Calculated properties

r²SCAN+U run on trigonal Mn2F3 (P-3m1, #164) finished: cell volume per atom = 14.1 Å³ per atom
GGA-PBE run on TmZrPd4Sn2 (R-3m) finished: bulk modulus K = 122 GPa
a study of an altermagnet's splitting in HSE06 (with r²SCAN+U+rVV10's k-mesh correction) run on orthorhombic manganese dibromide (Pbcn, #60) finished: mean altermagnetic spin-splitting energy calculated with the HSE06 hybrid functional = 0.047 eV
GGA-PBE run on hexagonal TbTaB4 (P6/mmm, #191) finished: bulk modulus K = 227 GPa